Computed values

Compound	System	Functional	Remark	Result
SiH2Cl(ads) → SiH2(ads) + Cl(ads) on HfSi(210) (Si termination, b < c < a setting)	-	rev-vdW-DF2	this method missed its lab check	forward activation barrier from the adsorbed reactant 0.03 eV
bare Ru(0001) surface	ordered monolayer of the phosphonic acid C6H7O3P (R-PO(OH)2 → RPO3H* + ½ H2, R = phenyl), 3.17 molecules/nm², 1 per cell	rev-vdW-DF2	this kind of calculation missed its lab check; such tilts were far too large	cant angle of the chains from the surface normal 4 °